compound	space group	theory	c-axis resistivity scaling figure of merit (ρ0λ) [10⁻¹⁶ Ω m²]
tetragonal AlNi	P4/mmm, tetragonal	r²SCAN	7.293